- amorphous InGaZnO4 (cooled at 3 K/ps), In atom (bonded to 6 O; 3.48 Å from the defect) at an O vacancy with one H 3.6 Å away (charge -1; as H on metal; the missing O was bonded to 2 In and 1 Zn; the metals nearest to the vacant site are Zn at 1.4 Å, Ga at 1.5 Å, In at 2.4 Å, Zn at 2.9 Å and Zn at 3.5 Å): HSE06 on r²SCAN geometries (remark: such values missed their lab check, which had only other elements; a learned potential made the glass; metals trap two of the electrons, and in HSE06 such forms are almost never as stable as charge +1) ¹¹⁵In nuclear quadrupole coupling constant (C_Q) -134 MHz
- 4H-SiC (112̄0), clean, surface Si atom (bonded to 3 C, and to O of the adsorbate; 0.1 Å below the adsorbate-free surface's top heavy atom; one of 3 alike) beside adsorbed atomic O, adsorbed at an areal density of 0.93/nm²: r²SCAN ΔSCF on r²SCAN+rVV10 geometries (remark: a bond of the surface opens) BE(Si 2p3/2) relative to E_vac of the surface prior to adsorption (single-line experimental calibration) 106.08 eV, XPS chemical shift of Si 2p3/2 from the substrate component 0.55 eV, Si 2p3/2 CLS in the initial-state approximation, relative to the substrate peak 0.52 eV, Si 2p3/2 XPS shift due to final-state effects, measured from the substrate's own peak 0.03 eV
- α-cristobalite SiO2(101) with 4.9 single silanols per nm², band of the bend of OH bonded to Zr (2 modes per cell) at the reacting site before the step Zr-O-H* + Hf(NMe2)4 → Zr-O-Hf(NMe2)3* + HNMe2 (earlier: ZrCl4 binds at O-H and loses Cl as HCl, then H2O replaces the grafted group's Cl with OH, releasing HCl (three times)), 1.6 nm² cell: rev-vdW-DF2 (remark: such values missed their lab check in r2SCAN+rVV10; less sure, as it couples to atoms that were held) ω_harm (intensity-weighted mean) 625 cm⁻¹
- gaseous AlCl2(Me-amd), name: dichloro(N,N'-dimethylacetamidinato)aluminium: CCSD(T)//ωB97X-D3(BJ) (remark: not checked against measurements; the ion is at best metastable) anion vertical detachment energy 1.11 eV